HSE06 hybrid DFT run on O71.43Ta28.57 glass, C interstitial (C_i), average over sites (remark: this method failed its lab check; a learned potential made the glass) finished: (-1/-2) charge transition level above the VBM = 3.72 eV, (-1/-2) charge transition level below the CBM = 1.16 eV, (-2/-3) charge transition level above the VBM = 4.38 eV, (-2/-3) charge transition level below the CBM = 0.50 eV, (-3/-4) charge transition level above the VBM = 3.53 eV, (-3/-4) charge transition level below the CBM = 1.35 eV
HSE06 hybrid DFT run on O66.67Hf16.67Si16.67 glass, N atom occupying an O site (NO), average over sites (remark: this method failed its lab check; a learned potential made the glass) finished: (+1/0) charge transition level above the VBM = 1.66 eV, (+1/0) charge transition level below the CBM = 4.28 eV, (0/-1) charge transition level above the VBM = 2.28 eV, (0/-1) charge transition level below the CBM = 3.66 eV, (+1/-1) charge transition level above the VBM = 1.97 eV, (+1/-1) charge transition level below the CBM = 3.97 eV
HSE06 hybrid DFT run on Si40N40O20 glass, Ca interstitial (Ca_i), average over sites (remark: this method failed its lab check in oxides; a learned potential made the glass; the carrier often lies away from the defect) finished: (+2/+1) charge transition level above the VBM = 2.65 eV, (+2/+1) charge transition level below the CBM = 2.04 eV, (+1/0) charge transition level above the VBM = 2.81 eV, (+1/0) charge transition level below the CBM = 1.88 eV, (+2/0) charge transition level above the VBM = 2.73 eV, (+2/0) charge transition level below the CBM = 1.96 eV
r2SCAN meta-GGA run on O60Y40 glass, C atom occupying an O site (CO), average over sites (remark: the same calculation in HSE06 failed its lab check; a learned potential made the glass) finished: (+2/+1) charge transition level above the VBM = 2.09 eV, (+1/0) charge transition level above the VBM = 2.66 eV, (0/-1) charge transition level above the VBM = 2.60 eV, (-1/-2) charge transition level above the VBM = 2.90 eV, (+2/0) charge transition level above the VBM = 2.38 eV, (+1/-1) charge transition level above the VBM = 2.63 eV